Calculated properties

We ran optB88-vdW on AlB2N3 in Imm2 (-1% biaxial strain in the (010) plane) and found that its calculated smallest direct gap is 3.389 eV.
When AlGaP₂ in R3̄m (+3% biaxial strain in the (0001) plane) is calculated with GFN1-xTB (tight binding), the energy relative to the unstrained cell is 10.99 meV/atom and the mean in-plane stress, positive in tension is 2.272 GPa.